Simulation summary

Task: estimate the DFT (PBEsol) result for Mg3Se2Te [Imm2].
Answer: formation energy from the elements -1.07 eV/atom

Task: estimate the DFT (PBEsol) result for CN2Ti4 [I-4m2].
Answer: formation energy from the elements -1.44 eV/atom

Q: What does HSE06 hybrid DFT give for BaAg2GeS2Te2 [C2]?
A: The formation energy from the elements is -0.75 eV/atom.

Task: estimate the r2SCAN meta-GGA result for Cu6Ag2Ge [Imm2].
Answer: formation energy from the elements 0.10 eV/atom

Q: What does DFT (PBEsol) give for Ca2HfSb4Ti [P2/m]?
A: The formation energy from the elements is -0.71 eV/atom.

Q: What does HSE06 hybrid DFT give for Al3Mg2Rh [P6_3/mmc] (remark: doubtful: it includes the strain energy of another functional's geometry)?
A: The formation energy from the elements is -0.52 eV/atom.

Task: estimate the MS-B86bl result for Cd2HgMgSe4 [Pmm2].
Answer: formation energy from the elements -0.65 eV/atom

Task: estimate the DFT-LDA result for GaIr2SiSr2 [P4mm] (remark: doubtful: it includes the strain energy of another functional's geometry).
Answer: formation energy from the elements -0.63 eV/atom